Within HSE06, the cesium thulium zinc selenide CsTmZnSe<sub>3</sub> (Cmcm) (remark: 4f levels left out) is found to have a calculated bandgap of 3.07 eV. ScZrPt2Sn2 (R3m) was studied in r2SCAN, where its ⟨q<sub>Bader</sub>⟩(Sc) equals 1.67 e, its ⟨q<sub>Bader</sub>⟩(Zr) equals 1.78 e, its ⟨q<sub>Bader</sub>⟩(Pt) equals -1.87 e and its ⟨q<sub>Bader</sub>⟩(Sn) equals 0.14 e.